Simulation summary

Crystal & Space group & System & Method & Remark & WF [eV] \\
\hline
InMgNiRh(1 1 0) surface & F4̄3m & t_film = 4.4 Å & HSE06 & - & 3.9 \\
CoFe₂Pt₃ & - & slab cut parallel to the (010) plane, ~11 Å slab cut parallel to {110} of the tetragonal parent structure, with Mn occupying the outermost Fe sites & r2SCAN & - & 4.7 \\
C₅Ta₃Zr₂(0 0 1) surface & I4/mmm & t_film = 11.3 Å & optB86b-vdW & doubtful & 3.2 \\
BiCuYb(101̄0) surface & P6₃mc & t_film = 15.9 Å & v2-sregTM & - & 4.1 \\